monoclinic V2CAs2 [C2/m, No. 12] by LDA => volume 14 Å³/atom
rhombohedral SrTe [R3m, No. 160] by r²SCAN => volume 38 Å³/atom